{"formula": "BaSi3", "sg": "P63/mmc", "xc": "r²SCAN", "Ba 5p electron count per atom (filled states)": 5.9, "occupied Ba 5p band center relative to the Fermi level [eV]": -13.82, "Si 3p electron count per atom (filled states)": 2.9, "occupied Si 3p band center relative to the Fermi level [eV]": -3.88}
{"formula": "Ca₃ZnSc₃S₈", "sg": "R3̄m", "xc": "r²SCAN", "Zn 3d electron count per atom (filled states)": 10, "occupied Zn 3d band center relative to the Fermi level [eV]": -7.67, "Sc 3d electron count per atom (filled states)": 1.7, "S 3p electron count per atom (filled states)": 5.1, "occupied S 3p band center relative to the Fermi level [eV]": -4.21}
{"formula": "CaAuZn₂Sn", "sg": "I4mm", "xc": "r²SCAN", "Sn 5p electron count per atom (filled states)": 3.9, "occupied Sn 5p band center relative to the Fermi level [eV]": -2.53}
{"formula": "NaIr₂Ga₂", "sg": "P4/mbm", "xc": "r²SCAN", "Ir 5d electron count per atom (filled states)": 8.2, "occupied Ir 5d band center relative to the Fermi level [eV]": -2.36, "Ga 4s electron count per atom (filled states)": 1.1, "occupied Ga 4s band center relative to the Fermi level [eV]": -7.18, "Ga 4p electron count per atom (filled states)": 2.2, "occupied Ga 4p band center relative to the Fermi level [eV]": -3.79}
{"formula": "NdWO₄Cl", "sg": "C2/m", "xc": "r²SCAN", "Cl 3p electron count per atom (filled states)": 5.5, "mean energy of the filled chlorine 3p states measured from the valence band edge [eV]": -0.87}
{"formula": "FeNiPd", "sg": "C2/m", "xc": "r²SCAN", "Fe 3d electron count per atom (filled states)": 6.5, "occupied Fe 3d band center relative to the Fermi level [eV]": -3.38, "Ni 3d electron count per atom (filled states)": 8.8, "occupied Ni 3d band center relative to the Fermi level [eV]": -2.03, "Pd 4d electron count per atom (filled states)": 9.3, "occupied Pd 4d band center relative to the Fermi level [eV]": -3.43}
{"formula": "Th₂Hg₃Sn₃", "sg": "Pmmm", "xc": "r²SCAN", "Sn 5s electron count per atom (filled states)": 1.5, "occupied Sn 5s band center relative to the Fermi level [eV]": -7.24, "Sn 5p electron count per atom (filled states)": 2.7, "occupied Sn 5p band center relative to the Fermi level [eV]": -2.65}
{"formula": "Sr₂NiSi₃", "sg": "Pmm2", "xc": "r²SCAN", "Ni 3d electron count per atom (filled states)": 9.0, "occupied Ni 3d band center relative to the Fermi level [eV]": -1.83, "Si 3p electron count per atom (filled states)": 3.4, "occupied Si 3p band center relative to the Fermi level [eV]": -2.93}
{"formula": "CuPuSnS₃", "sg": "P2₁/m", "xc": "r²SCAN", "Cu 3d electron count per atom (filled states)": 9.7, "mean energy of the filled copper 3d states measured from the valence band edge [eV]": -2.45, "Pu 6d electron count per atom (filled states)": 2.1, "Pu 5f electron count per atom (filled states)": 5.4, "mean energy of the filled plutonium 5f states measured from the valence band edge [eV]": -0.76, "Sn 5s electron count per atom (filled states)": 1.8}
{"formula": "HfTiAl2", "sg": "P4/mmm", "xc": "r²SCAN", "Hf 5d electron count per atom (filled states)": 3.2, "occupied Hf 5d band center relative to the Fermi level [eV]": -2.02, "Ti 3d electron count per atom (filled states)": 3.0, "occupied Ti 3d band center relative to the Fermi level [eV]": -1.32, "Al 3p electron count per atom (filled states)": 2.3, "occupied Al 3p band center relative to the Fermi level [eV]": -2.95}
{"formula": "Ti₂Pt₂AlSb", "sg": "I4̄2d", "xc": "r²SCAN", "Ti 3d electron count per atom (filled states)": 2.8, "mean energy of the filled titanium 3d states measured from the valence band edge [eV]": -1.70, "Pt 5d electron count per atom (filled states)": 8.9, "mean energy of the filled platinum 5d states measured from the valence band edge [eV]": -4.08, "Al 3p electron count per atom (filled states)": 2.5, "mean energy of the filled aluminum 3p states measured from the valence band edge [eV]": -2.35}
{"formula": "LiBaAgAs2", "sg": "I-4m2", "xc": "r²SCAN", "As 4p electron count per atom (filled states)": 4.3, "occupied As 4p band center relative to the Fermi level [eV]": -3.08}
{"formula": "Zr₄PTe₅", "sg": "C2/m", "xc": "r2SCAN+rVV10", "Zr 4d electron count per atom (filled states)": 3.0, "occupied Zr 4d band center relative to the Fermi level [eV]": -2.72, "P 3p electron count per atom (filled states)": 3.7, "occupied P 3p band center relative to the Fermi level [eV]": -4.20, "Te 5s electron count per atom (filled states)": 1.8, "occupied Te 5s band center relative to the Fermi level [eV]": -11.18}
{"formula": "NpSbTe", "sg": "P4/nmm", "xc": "r2SCAN+rVV10", "Np 6d electron count per atom (filled states)": 2.3, "Np 5f electron count per atom (filled states)": 4.2, "occupied Np 5f band center relative to the Fermi level [eV]": -0.72, "Sb 5s electron count per atom (filled states)": 1.6, "occupied Sb 5s band center relative to the Fermi level [eV]": -9.16, "Sb 5p electron count per atom (filled states)": 3.3}
{"formula": "Ba₂BiAs₂", "sg": "Immm", "xc": "r2SCAN+rVV10", "Ba 5p electron count per atom (filled states)": 6.0, "occupied Ba 5p band center relative to the Fermi level [eV]": -13.75, "Bi 6s electron count per atom (filled states)": 1.9, "occupied Bi 6s band center relative to the Fermi level [eV]": -10.69, "Bi 6p electron count per atom (filled states)": 3.7, "occupied Bi 6p band center relative to the Fermi level [eV]": -2.34}
{"formula": "SrNi₂Bi₂", "sg": "P2₁/m", "xc": "r²SCAN", "Ni 3d electron count per atom (filled states)": 9.0, "occupied Ni 3d band center relative to the Fermi level [eV]": -1.53, "Bi 6s electron count per atom (filled states)": 1.8, "occupied Bi 6s band center relative to the Fermi level [eV]": -11.36, "Bi 6p electron count per atom (filled states)": 3.8, "occupied Bi 6p band center relative to the Fermi level [eV]": -3.25}
{"formula": "BaMgP", "sg": "P4/nmm", "xc": "r2SCAN+rVV10", "Ba 5p electron count per atom (filled states)": 6.0, "occupied Ba 5p band center relative to the Fermi level [eV]": -14.86, "P 3p electron count per atom (filled states)": 5.0, "occupied P 3p band center relative to the Fermi level [eV]": -3.65}
{"formula": "Mn2VSe4", "sg": "C2/m", "xc": "r²SCAN", "Mn 3d electron count per atom (filled states)": 5.3, "occupied Mn 3d band center relative to the Fermi level [eV]": -3.62, "V 3d electron count per atom (filled states)": 3.7, "occupied V 3d band center relative to the Fermi level [eV]": -1.83, "Se 4p electron count per atom (filled states)": 4.8, "occupied Se 4p band center relative to the Fermi level [eV]": -3.42}
{"formula": "ZrTiPdAu", "sg": "P4mm", "xc": "r²SCAN", "Au 5d electron count per atom (filled states)": 9.6, "occupied Au 5d band center relative to the Fermi level [eV]": -5.11}
{"formula": "SrCa2Al6", "sg": "P6/mmm", "xc": "r²SCAN", "Al 3p electron count per atom (filled states)": 2.6, "occupied Al 3p band center relative to the Fermi level [eV]": -2.32}
{"formula": "Ba₁₂PdPt₅", "sg": "C2/m", "xc": "r2SCAN+rVV10", "Ba 5p electron count per atom (filled states)": 6.0, "occupied Ba 5p band center relative to the Fermi level [eV]": -14.14, "Pd 4d electron count per atom (filled states)": 9.7, "occupied Pd 4d band center relative to the Fermi level [eV]": -2.88, "Pt 5d electron count per atom (filled states)": 9.5, "occupied Pt 5d band center relative to the Fermi level [eV]": -2.99}
{"formula": "C₁₂H₁₁NO₄", "sg": "P1̄", "xc": "r2SCAN+rVV10", "N 2p electron count per atom (filled states)": 3.1, "mean energy of the filled nitrogen 2p states measured from the valence band edge [eV]": -5.46}
{"formula": "Li₂LaPuO₂Se₂", "sg": "P4mm", "xc": "r²SCAN", "La 5d electron count per atom (filled states)": 1.2, "mean energy of the filled lanthanum 5d states measured from the valence band edge [eV]": -4.39, "La 4f electron count per atom (filled states)": 0.2, "mean energy of the filled lanthanum 4f states measured from the valence band edge [eV]": -3.56, "Pu 6d electron count per atom (filled states)": 1.3, "mean energy of the filled plutonium 6d states measured from the valence band edge [eV]": -4.32}
{"formula": "BaCuAuP", "sg": "P4/nmm", "xc": "r²SCAN", "P 3p electron count per atom (filled states)": 4.5, "occupied P 3p band center relative to the Fermi level [eV]": -2.89}